DFT results

r²SCAN gives Ir3Nb2Ti (space group Cmmm, no. 65) a volume of 16 Å³/atom.

r2SCAN+U gives Mo2O13P3 (space group Cc, no. 9) a volume of 16 Å³/atom.

r²SCAN gives Ba2O4Th (space group Pbam, no. 55) a volume of 19 Å³/atom.

r²SCAN gives BaIn2Mg2 (space group P4/nmm, no. 129) a volume of 30 Å³/atom.

r²SCAN predicts that Mg3In2Sn3 (space group C2) has a volume of 25 Å³/atom.

r²SCAN predicts that AsPaSe (space group I4/mmm, no. 139) has a volume of 23 Å³/atom.

r2SCAN+rVV10 predicts that DyS2Tl (space group R-3m, no. 166) has a volume of 26 Å³/atom.

r²SCAN gives BaCaF4 (space group P4/mmm, no. 123) a volume of 16 Å³/atom.

r²SCAN predicts that Fe2La3Si7 (space group Cmmm, no. 65) has a volume of 19 Å³/atom.

r2SCAN+rVV10 predicts that BrI3Ru (space group P21/m, no. 11) has a volume of 32 Å³/atom.

r²SCAN predicts that CrPd5Se (space group P4/mmm, no. 123) has a volume of 16 Å³/atom.

r²SCAN gives FeRhPtGa (space group I-4m2) a volume of 14 Å³/atom.

r²SCAN gives LaOPZn (space group R-3m, no. 166) a volume of 18 Å³/atom.

r²SCAN gives O9RbS2V (space group P212121, no. 19) a volume of 14 Å³/atom.

r²SCAN gives Hf4N6Zr (space group Cmcm, no. 63) a volume of 12 Å³/atom.

r²SCAN predicts that Sr2CuAu4Si3 (space group P-4m2) has a volume of 20 Å³/atom.